compound	system	theory	remark	result
Si(100)-(2×1):H with one H bonded to each Si of every dimer	band of the B-B stretch of BH2 bonded to B (mixed with the skeletal bend at Si bonded to B and three Si; one mode per cell) at the reacting site after the step Si-H* + B2H6 → Si-B2H5* + H2, cell area 1.2 nm²	rev-vdW-DF2	the product may have lower forms	mean length of the bonds involved in the stretch 1.769 Å
(101) surface of α-cristobalite SiO$_2$ with 4.9 Q³ silanols/nm²	band of the Si-O stretch of OH bonded to Si (mixed with the motion of the slab's own bonds; 2 modes per cell) at the reacting site after the step O-H* + BCl3 → O-BCl2* + HCl, cell area 1.6 nm²	r²SCAN+rVV10	the product may have lower forms	mean length of the bonds involved in the stretch 1.621 Å; longitudinal Cartesian force constant between the bonded atoms 27.5 eV/Å²; proportion of the band due to the named motion 71 %
β-Si$_3$N$_4$(0001) covered with NH$_2$ (6.0 nm⁻²) and NH (6.0 nm⁻²)	band of the symmetric N-H stretch of NH2 bonded to Hf (the lower in wavenumber of 2 such; one mode per cell) at the reacting site after the step N-HfCl2(NH2)* + NH3 → N-HfCl(NH2)2* + HCl (earlier: HfCl4 binds at N-H and loses Cl as HCl, then NH3 replaces the grafted group's Cl with NH2, releasing HCl), cell area 1.5 nm²	r²SCAN+rVV10	the product may have lower forms	mean length of the bonds involved in the stretch 1.019 Å; longitudinal Cartesian force constant between the bonded atoms 39.6 eV/Å²
adsorbate-free Ru(0001)	band of the C-O stretch of CO bonded to W (mixed with the C-O stretch of CO bonded to Ru; the lower in wavenumber of 2 such; one mode per cell) at the reacting site after the step W(CO)5* → W(CO)4* + CO* (earlier: W(CO)6 dissociates at its bond to CO), cell area 1.0 nm²	rev-vdW-DF2	the product may have lower forms	mean length of the bonds involved in the stretch 1.154 Å